DFT results

## monoclinic Br<sub>4</sub>CuPd (C2/m)
r2SCAN+rVV10 results
ΔH<sub>f</sub>: -0.4 eV/atom

## cubic GdNi<sub>2</sub>O<sub>4</sub> (Fd-3m)
r2SCAN+U results
ΔH<sub>f</sub>: -1.9 eV/atom

## tetragonal BCo<sub>2</sub>NiY (P4/mmm)
DFT (r2SCAN) results
ΔH<sub>f</sub>: -0.3 eV/atom

## rhombohedral Al<sub>4</sub>PdPt<sub>3</sub> (R3)
DFT (r2SCAN) results
ΔH<sub>f</sub>: -1.1 eV/atom

## orthorhombic Al<sub>5</sub>Rh<sub>6</sub>Zr (Cmmm)
DFT (r2SCAN) results
ΔH<sub>f</sub>: -1.1 eV/atom

## LiScPuCl$_{6}$ (P$\bar{3}$1c, trigonal)
r2SCAN+U results
ΔH<sub>f</sub>: -2.3 eV/atom

## monoclinic Pd<sub>2</sub>PtZn<sub>6</sub> (C2/c)
DFT (r2SCAN) results
ΔH<sub>f</sub>: -0.5 eV/atom

## CrB-type RuTh
DFT (r2SCAN) results
ΔH<sub>f</sub>: -0.5 eV/atom
lab value: formation enthalpy = -121.8 kJ/mol (orthorhombic, 298 K)

## orthorhombic Cs<sub>7</sub>O<sub>6</sub>Ta (Ibam)
r2SCAN+rVV10 results
ΔH<sub>f</sub>: -1.9 eV/atom

## monoclinic FeNbRbS<sub>3</sub> (P2<sub>1</sub>/m)
DFT (r2SCAN) results
ΔH<sub>f</sub>: -1.2 eV/atom

## CuMn5S8 (F-43m)
DFT (r2SCAN) results
ΔH<sub>f</sub>: -0.9 eV/atom

## monoclinic AsPtSe<sub>4</sub> (C2/m)
r2SCAN+rVV10 results
ΔH<sub>f</sub>: -0.2 eV/atom

## K2VCl4F (P4/mmm)
r2SCAN+U+rVV10 results
ΔH<sub>f</sub>: -2.2 eV/atom

## KCd13 (Fm-3c)
DFT (r2SCAN) results
ΔH<sub>f</sub>: -0.1 eV/atom

## monoclinic Nb<sub>2</sub>Ta<sub>3</sub>W<sub>4</sub> (C2/m)
DFT (r2SCAN) results
ΔH<sub>f</sub>: -0.1 eV/atom

## AuCoZn6 (C2/m)
DFT (r2SCAN) results
ΔH<sub>f</sub>: 0.0 eV/atom

## orthorhombic CaGe<sub>2</sub>Sr<sub>3</sub> (Ibam)
DFT (r2SCAN) results
ΔH<sub>f</sub>: -0.6 eV/atom

## monoclinic Ru<sub>3</sub>Si<sub>5</sub>U<sub>2</sub> (C2/c)
DFT (r2SCAN) results
ΔH<sub>f</sub>: -0.7 eV/atom

## tetragonal GaNbZn<sub>2</sub> (P4/mmm)
DFT (r2SCAN) results
ΔH<sub>f</sub>: -0.3 eV/atom

## triclinic BaN<sub>3</sub>W (P1)
DFT (r2SCAN) results
ΔH<sub>f</sub>: -0.7 eV/atom

## Ta2Nb3C4 (C2/m)
DFT (r2SCAN) results
ΔH<sub>f</sub>: -0.7 eV/atom

## monoclinic GeScZn<sub>11</sub> (C2/m)
DFT (r2SCAN) results
ΔH<sub>f</sub>: -0.1 eV/atom

## tetragonal CmSbSe (P4/nmm)
r2SCAN+rVV10 results
ΔH<sub>f</sub>: -1.5 eV/atom

## orthorhombic F<sub>6</sub>Hg<sub>3</sub>O<sub>2</sub>Pu (Cmmm)
r2SCAN+rVV10 results
ΔH<sub>f</sub>: -2.2 eV/atom

## double perovskite CuO<sub>6</sub>Sr<sub>2</sub>W
DFT (r2SCAN) results
ΔH<sub>f</sub>: -2.5 eV/atom

## Rb2GeO2S (P-1)
DFT (r2SCAN) results
ΔH<sub>f</sub>: -1.6 eV/atom

## tetragonal CoPtV<sub>2</sub> (P4/mmm)
DFT (r2SCAN) results
ΔH<sub>f</sub>: -0.4 eV/atom

## tetragonal Ce<sub>5</sub>NaTe<sub>8</sub> (I-4)
r2SCAN+rVV10 results
ΔH<sub>f</sub>: -1.7 eV/atom

## Ca3AgAu2In3 (P-62m)
DFT (r2SCAN) results
ΔH<sub>f</sub>: -0.7 eV/atom

## hexagonal AgBiCa (P-62m)
r2SCAN+rVV10 results
ΔH<sub>f</sub>: -0.7 eV/atom

## rhombohedral Al<sub>2</sub>CsF<sub>8</sub>Rb (R-3)
DFT (r2SCAN) results
ΔH<sub>f</sub>: -3.5 eV/atom

## NbRhP (P-62m)
DFT (r2SCAN) results
ΔH<sub>f</sub>: -0.9 eV/atom